First-principles data

We ran DFT (r2SCAN) on SrHf(PO4)2 in C2/m and found that its net spin moment is 0.00 Bohr magnetons per atom.